r2SCAN+rVV10 predicts that the band of the bend of OH bonded to Si (mixed with the Si-O stretch of OH bonded to Si; motion of the slab's own bonds; one mode per cell) at the reacting site before the step O-H* + Hf(MeCp)2Me(OMe) → O-Hf(MeCp)2Me* + MeOH on OH-terminated α-cristobalite SiO₂(101) with 4.9 single Si-OH groups per nm² (in-plane cell area of 1.6 nm²) (remark: such values missed their lab check in r2SCAN+rVV10) has a vibrational frequency in the harmonic approximation of 979 cm-1.